{"compound": "Mg2PbS3", "system": "(11-20) surface slab, roughly 8 angstroms thick, using the ordered phase's crystallographic axes, outermost lead atoms replaced by tin", "method": "HSE", "electron affinity [eV]": 3.20}
{"compound": "(100) orthorhombic In4GaN5 surface", "space_group": "#44", "system": "6.9-Å-thick slab", "method": "r²SCAN", "VBM depth below vacuum [eV]": 5.41}
{"compound": "rhombohedral La2Rh3Au", "space_group": "#166", "system": "neutral Rh-on-La antisite defect (RhLa), 24-atom cell, μi = μi(pure element)", "method": "HSE", "remark": "doubtful: it includes the strain energy of another functional's geometry", "formation energy [eV]": 1.92}
{"compound": "hexagonal TaIrCo", "space_group": "#194", "system": "Nb dopant on a Ta site (NbTa), with 8.33% niobium", "method": "HISS", "average DOS within approximately ±0.4 eV of the Fermi level [states/eV per atom]": 0.452}
{"compound": "monoclinic Nb3ReSe8", "space_group": "#8", "method": "vdW-DF-cx", "remark": "doubtful: it includes the strain energy of another functional's geometry", "formation enthalpy [eV per atom]": -0.76}
{"compound": "AgVF6", "space_group": "C2/m", "method": "GGA-PBEsol", "remark": "doubtful", "reciprocal of the direction-averaged inverse hole effective mass [m0]": 1.580}
{"compound": "Al2SiO5", "space_group": "Pnnm", "system": "Ni substituting for Al (6-fold site), 1 in 8", "method": "TPSS", "net magnetic moment of the simulation cell (spin only) [Bohr magnetons]": 1, "maximum site-projected spin moment [Bohr magnetons]": 0.818}
{"compound": "monoclinic Ge3SiC", "space_group": "#8", "system": "N dopant on a C site (NC) (next to 3 Ge and 1 Si), site fraction 1/6", "method": "BLYP", "remark": "doubtful: it includes the strain energy of another functional's geometry", "substitution energy [eV]": -0.12}